Calculated properties

| Crystal | Symmetry | System | Theory | Result |
|---|---|---|---|---|
| Bi1 Mg2 Pd1 | P4/mmm | Ag substituting for Mg, 1 of 16 replaced | HISS | DOS within ~0.4 eV of E_F 0.282 states/eV per atom |
| Mg1 Sr2 Zn1 | R3m | - | DFT-PBEsol | DOS within ~0.4 eV of E_F 0.963 states/eV per atom |
| Ga3 Lu5 O1 | Fmmm | neutral vacancy on the Lu sublattice (4-fold site), 36-atom supercell | rev-vdW-DF2 | DOS within ~0.4 eV of E_F 0.568 states/eV per atom |
| Ag2 Pt1 Sr5 | C2/c | - | r2SCAN+SOC | DOS within ~0.4 eV of E_F 0.573 states/eV per atom |
| Ca2 Ir3 Rh1 Sn4 | P-4m2 | neutral vacancy on the Ir sublattice (4-fold site), 30-atom supercell | SG4 | DOS within ~0.4 eV of E_F 0.519 states/eV per atom |
| Nb1 S5 Se3 W3 | P3m1 | - | SCAN | DOS within ~0.4 eV of E_F 0.196 states/eV per atom |
| Pd1 Sn2 | Fm-3m | neutral O in an interstitial position, 24-atom supercell | vdW-DF3-opt1 | DOS within ~0.4 eV of E_F 0.390 states/eV per atom |
| BaSbAs2 | C2/m | In substituting for Sb, 1 in 8 | DFT (LDA) | DOS within ~0.4 eV of E_F 0.206 states/eV per atom |
| Hf2 N4 Nb1 Ti1 | I-4m2 | neutral vacancy on the Hf sublattice (site 2 of 2), 32-atom supercell | MS1 | DOS within ~0.4 eV of E_F 0.339 states/eV per atom |
| Ru5 Si4 Ti1 | P4/mmm | Bi substituting for Si (site 2 of 2), 1 of 16 replaced | r2SCAN+D3(BJ) | DOS within ~0.4 eV of E_F 0.262 states/eV per atom |
| paolovite (Pd2Sn) | - | In substituting for Sn, 1 of 8 replaced | r2SCAN+SOC | DOS within ~0.4 eV of E_F 0.321 states/eV per atom |
| Sn2SiGe | P63mc | - | OFR2 | DOS within ~0.4 eV of E_F 0.042 states/eV per atom |
| Co1 Ni1 Rh8 | P2/m | - | DFT-PBEsol | DOS within ~0.4 eV of E_F 1.374 states/eV per atom; spin polarization near the Fermi level -7.77 %; polycrystalline shear modulus in the Voigt-Reuss-Hill approximation 160.7 GPa; VRH-averaged elastic modulus E 404.4 GPa; maximum zone-centre phonon frequency ω_max of the modelled cell 272.8 cm^-1; largest local spin magnetic moment μ_spin 1.774 μ_B |
| BiAuF6 | Immm | - | DFT-r2SCAN | DOS within ~0.4 eV of E_F 0.387 states/eV per atom |
| 1T-platinum ditelluride | - | Be substituting for Pt, 1 of 9 replaced | DFT-r2SCAN | DOS within ~0.4 eV of E_F 0.335 states/eV per atom |
| Hf3AuN | R-3m | - | N12 | DOS within ~0.4 eV of E_F 0.547 states/eV per atom |